| compound | system | theory | mean length of the O-Cu bonds to the surface [Å] | mean Bader charge of a molecule's largest adsorbed fragment [e] | change in the cell's dipole moment from the uninhibited surface (positive if its positive end points outward) [e Å] |
|---|---|---|---|---|---|
| bare Cu(111) | full inhibitor layer of benzoic acid (bound by PhCOOH → C7H5O2* + ½ H2), 1.48 nm² cell, 5.4 molecules per nm² | r²SCAN+rVV10 | 2.06 | -0.67 | 1.47 |